DFT results

Compound  Symmetry  Case  Theory  Remark  Result
stannite Cu2HgSiTe4  I-42m, #121  -  DFT-HSE06  -  calculated largest eigenvalue gap in the neighborhood of the Fermi level 0.867 eV; calculated energy gap between occupied and unoccupied states 0.867 eV
(110)-oriented tetragonal Ti2MnFe surface  P4/mmm, #123  6.2 Å film  DFT-r2SCAN  doubtful  net spin moment 0.58 μ_B/atom
rhombohedral Mg2ScBiO6  R3, #146  Sb replacing Bi, 1 in 4  LC-ωPBE  -  calculated largest eigenvalue gap in the neighborhood of the Fermi level 9.709 eV; calculated energy gap between occupied and unoccupied states 9.709 eV
(010)-oriented orthorhombic Fe4Co4PtNi surface  Amm2, #38  3.6 Å film  DFT-HSE06  -  density of states within about 0.2 eV of the Fermi energy 0.285 states/eV per atom; spin polarization around the Fermi energy 9.56 %; highest spin moment of any atom 3.391 Bohr magnetons